Computed values

Formula & Symmetry & Case & Theory & Remark & Result \\
\hline
LaCrTeO6 & P-31c & (0001) slab, top layer a half-occupied layer of La, then 3 O, from the bulk band edges & HSE06 & - & E_vac − E_CBM 0.22 eV \\
ordered In0.875Ga0.125P & F-43m & phosphorus vacancy (V_P), site multiplicity 16, Wyckoff letter e, coordinates 0.88 0.88 0.88 & HSE06 & further charges may be stable & trap level Et − Ev (+1/-1) 1.12 eV; trap depth Ec − Et (+1/-1) 0.28 eV \\
CaGaO(BO3) & Ccc2 & Li on Ca's site, in the growth that favours it most & r²SCAN with HSE06 band edges & - & E_f(q = +1, EF = E_VBM) 2.25 eV; E_f(q = 0, EF = E_VBM) 2.39 eV; E_f(q = -1, EF = E_VBM) 4.40 eV \\
CdZr4(PO4)6 & R-3 & (10-11) slab, top layer O, then O, P, O, O and Zr & r²SCAN & - & out-of-plane displacement of outer oxygen atoms (positive away from the slab centre) -1.27 angstrom \\
Cs3CoBr5 & I4/mcm & (100) slab, top layer Cs, then 2 Br, from the bulk band edges & r²SCAN+U+rVV10 & - & E_vac − E_CBM 2.80 eV \\
Zn4B6O12S & I-43m & (110) surface, ending in half a plane of B over 2 O & r²SCAN & - & surface energy γ 1.49 J/m2 \\
As2TeSe2 & R-3m & - & r²SCAN+rVV10 & - & electron affinity (EA) of a single layer 4.75 eV; out-of-plane distance between a layer's outermost nuclei 6.71 angstrom; monolayer strain on release from the crystal -0.6 %; layer-to-layer distance in the crystal 9.49 angstrom; shortest interlayer contact 3.59 angstrom \\
Sc2Mg2CuAu2Zn & P-4m2 & (101) slab, top layer a half-occupied layer of CuZn, then 2 Mg & r²SCAN & - & work function φ 3.52 eV \\